Crystal  Space group  System  Theory  Result  expt.
Pd₄TiZr₂P₄  Pm, monoclinic  -  DFT-r2SCAN  reflectance (450 nm) 47 %; reflectance (550 nm) 50 %; reflectance (633 nm) 54 %; reflectance (650 nm) 54 %  -
NaAmW2O8  I-4  -  DFT-r2SCAN  hole mass (in the ab plane) 29 m_e  -
IrScNa₂O₆  I4/m, tetragonal  -  DFT-r2SCAN  states at Fermi level with spin-orbit coupling 0.42 per eV per atom; cohesive energy with spin-orbit coupling 4.80 eV/atom  -
Al₂RuSc  P2₁/m, monoclinic  -  DFT-r2SCAN  resistivity times mean free path along worst axis 25.6 ×10⁻¹⁶ Ω m²  -
PtRh₂Mo₂  C2/c, monoclinic  -  DFT-r2SCAN  mean Bader charge (Mo) 0.83 e; mean Bader charge (Rh) -0.42 e; mean Bader charge (Pt) -0.80 e  -
Sn₅Ag₃Sr₂  Ibam, orthorhombic  -  DFT-r2SCAN  states at the Fermi level per eV per atom of its element (Sr 4d) 0.20; states at the Fermi level per eV per atom of its element (Ag 4d) 0.040; states at the Fermi level per eV per atom of its element (Sn 5s) 0.038; states at the Fermi level per eV per atom of its element (Sn 5p) 0.27  -
Sn₂GaSb  I4̄2d, tetragonal  -  r2SCAN+rVV10  mean Bader charge (Ga) 0.02 e; mean Bader charge (Sn) 0.18 e; mean Bader charge (Sb) -0.38 e  -
Sn₂RhNi  Pmc2₁, orthorhombic  -  DFT-r2SCAN  colour CIELAB (L*) 77; colour CIELAB (a*) 2; colour CIELAB (b*) 3; colour CIELAB (C*) 4  -
CePbI₆  C2/c, monoclinic  -  r2SCAN+rVV10  mean Bader charge (Pb) 1.00 e; mean Bader charge (Ce) 1.85 e; mean Bader charge (I) -0.47 e  -
Sr3In  P4/mmm  -  DFT-r2SCAN  resistivity times mean free path along worst axis 26.5 ×10⁻¹⁶ Ω m²; spin polarisation of current 7 %  -
KCuC₂O₆  R3̄, rhombohedral  -  DFT-r2SCAN  quadrupole coupling size (Cu) 2.21 MHz; highest NQR line (Cu) 1.11 MHz; field gradient Vzz (C) 2.89 ×10²¹ V/m²; field gradient's asymmetry (C) 0.00; field gradient Vzz (O) 11.7 ×10²¹ V/m²; field gradient's asymmetry (O) 0.84  -
MgBaRb₂F₆  P2₁/c, monoclinic  -  DFT-r2SCAN  quadrupole coupling size (Ba) 14.4 MHz; highest NQR line (Ba) 7.84 MHz; field gradient Vzz (Mg) 0.065 ×10²¹ V/m²; field gradient's asymmetry (Mg) 0.86; quadrupole coupling size (Mg) 0.311 MHz; highest NQR line (Mg) 0.084 MHz  -
LaIr2Sn4  Pnma  193Ir Mössbauer spectrum  DFT-r2SCAN  mean isomer shift against Ir metal -0.41 mm/s  -
Nb4C3  R3m  -  DFT-r2SCAN  permittivity at 633 nm (ε1) 0.48; permittivity at 633 nm (ε2) 24  -
Y4AuO7  C2/m  -  DFT-r2SCAN  states at Fermi level with spin-orbit coupling 0.04 per eV per atom  -
SrTiB₂O₆  R3̄, rhombohedral  -  DFT-r2SCAN  bulk modulus 120 GPa  -
Co2CrGa  Fm-3m  -  DFT-r2SCAN  mean Bader basin volume (Co) 12.1 Å³; mean Bader basin volume (Cr) 9.9 Å³; mean Bader basin volume (Ga) 11.6 Å³  -
Sn₂PtY₆  P6̄2m, hexagonal  -  DFT-r2SCAN  plasma frequency 2.33 eV; rms Fermi velocity 3.30 ×10⁵ m/s; resistivity times mean free path 32.2 ×10⁻¹⁶ Ω m²; lowest plasma frequency 1.28 eV; highest plasma frequency 3.61 eV; resistivity times mean free path along best axis 14.3 ×10⁻¹⁶ Ω m²  -
LiAgI2  P3m1  -  r2SCAN+rVV10  mean Bader basin volume (Li) 4.1 Å³; mean Bader basin volume (Ag) 25.1 Å³; mean Bader basin volume (I) 51.4 Å³  -
Sn₂K₂S₅  C2/c, monoclinic  -  r2SCAN+rVV10  elastic constant (C44) 17.7 GPa; elastic constant (C55) 20.7 GPa; elastic constant (C66) 23.6 GPa; elastic constant (C15) 0.2 GPa; elastic constant (C25) 1.1 GPa; elastic constant (C35) 0.7 GPa  -
C₂₄H₂₄CuN₆O₈S₂  P1̄, triclinic  -  r2SCAN+rVV10  nearest neighbours (H–O) 0.98 Å; nearest neighbours (N–H) 1.02 Å; nearest neighbours (H–C) 1.08 Å; nearest neighbours (N–N) 1.26 Å; nearest neighbours (C–C) 1.38 Å; nearest neighbours (O–S) 1.46 Å  -
FeMoTe2  P3m1  -  r2SCAN+rVV10 shifted to the HSE06 gap  theoretical onset above band gap 0.55 eV; onset of direct absorption at 10 per μm 1.11 eV; direct absorption at 589 nm 34 per μm; efficiency of an ideal solar cell 0.5 μm thick by direct absorption 0.3 %  -
Bi₂ZnY₆  P6̄2m, hexagonal  -  r2SCAN+rVV10  electrons per atom (filled shells, Y 4d) 2.2; band centre from the Fermi level (filled shells, Y 4d) -1.68 eV; electrons per atom (filled shells, Zn 3d) 9.9; band centre from the Fermi level (filled shells, Zn 3d) -7.00 eV; electrons per atom (filled shells, Bi 6s) 1.6; band centre from the Fermi level (filled shells, Bi 6s) -11.55 eV  -
BiSn₂La₆Te₃  C2/m, monoclinic  -  r2SCAN+rVV10  electrons per atom (filled shells, Sn 5p) 3.0; band centre from the Fermi level (filled shells, Sn 5p) -1.21 eV; electrons per atom (filled shells, Bi 6s) 1.6; band centre from the Fermi level (filled shells, Bi 6s) -10.69 eV; electrons per atom (filled shells, Bi 6p) 3.7; band centre from the Fermi level (filled shells, Bi 6p) -2.13 eV  -
CoNbP  Pnma, orthorhombic  -  DFT-r2SCAN  elastic constant (C44) 148 GPa; elastic constant (C55) 132 GPa; elastic constant (C66) 155 GPa  -
Sc₂AsSe  Pmmn, orthorhombic  -  DFT-r2SCAN  mean Bader charge (Sc) 1.64 e; mean Bader charge (As) -1.83 e; mean Bader charge (Se) -1.46 e  -
SnGaY  P3m1, trigonal  -  DFT-r2SCAN  states at the Fermi level 0.049 per eV per atom  -
Sr3Ag2Ge3  Cmcm  -  DFT-r2SCAN  nearest neighbours (Ge–Ge) 2.42 Å; nearest neighbours (Ag–Ge) 2.67 Å; nearest neighbours (Sr–Ge) 3.28 Å; nearest neighbours (Sr–Ag) 3.29 Å  -
PdRhCo₄  F4̄3m, cubic  -  DFT-r2SCAN  absorption of a small sphere in water (400 to 700 nm) 12 μm²/μm³; absorption of a small sphere in water (700 to 1350 nm) 5.0 μm²/μm³  -
SnS₂  R3̄m, rhombohedral  -  r2SCAN+rVV10 shifted to the HSE06 gap  refractive index at 589 nm (across c) 2.67; refractive index at 589 nm (along c) 2.43  SnS2 (P-3m1): refractive index = 2.85 (in the basal plane), refractive index = 2.16 (along c)
IrLa₂  P3̄m1, trigonal  -  r2SCAN+rVV10  permittivity at 633 nm (ε1) -4.7; permittivity at 633 nm (ε2) 9.6  -
V₁₂La₁₁O₃₆  P1, triclinic  -  r2SCAN+U  mean electron mass 5.20 m_e  -